Simulation summary

formula, case, method, remark, result
Si₃Ge (P-4m2) doped with bismuth to 7.5×10²⁰ cm⁻³ (2.08% of the silicon sites), "ordered alloy, periodic array of neutral dopants, site beside 2 Si and 2 Ge, at the undoped r2SCAN lattice, site symmetry mm2, no spin-orbit coupling", r2SCAN meta-GGA, "not checked against measurements; another form is close in energy, and other methods may prefer it; the sampled k-points may miss some valleys", Fermi level above the conduction band edge (undoped host with as many electrons in jellium) 0.397 eV
3C-SiC (F-43m) with As on 0.926% of the C sites (4.5×10²⁰ cm⁻³), "periodic array of neutral dopants, at the undoped r2SCAN lattice, no spin-orbit coupling", LAK on r²SCAN geometries, not checked against measurements, Fermi level above the conduction band edge (undoped host with as many electrons in rigid bands) 0.295 eV; density of states at the Fermi level (undoped host with as many electrons in rigid bands) 2.4e+21 per eV per cm³
Ge (Fd-3m) with Bi on 1.85% of the Ge sites (8.1×10²⁰ cm⁻³), "periodic array of neutral dopants, at the undoped r2SCAN lattice, no spin-orbit coupling, conduction band edge taken at L", LAK on r²SCAN geometries, not checked against measurements; the sampled k-points may miss some valleys, Fermi level above the conduction band edge (undoped host with as many electrons in jellium) 0.397 eV
"Te-doped GaN (P63mc, 1.39% of N sites substituted, 6.1×10²⁰ cm⁻³)", "periodic array of neutral dopants, at the undoped r2SCAN lattice, no spin-orbit coupling", TASK on r²SCAN geometries, not checked against measurements, Fermi level above the conduction band edge (undoped host with as many electrons in jellium) 0.947 eV